The sulfur–sulfur complex (S<sub>C</sub>–S<sub>C</sub>) in carbon (C) in #227 (charge +1, spin 1/2, about C2h symmetry, nucleus: C with 3 C at 1.47 to 1.55 Å and 1 S at 1.67 Å, 1.67 Å from the atom with the most spin, mean of 2 alike) was studied in HSE06, where its A<sub>iso</sub>(¹³C) equals -4.93 MHz, its axial component b of the carbon-13 hyperfine tensor (A∥ = a + 2b) equals -0.88 MHz, its site spin magnetisation (Voronoi-cell integration) equals 0.004 electrons and its s-orbital spin population in the atom's PAW sphere equals -0.001 electrons.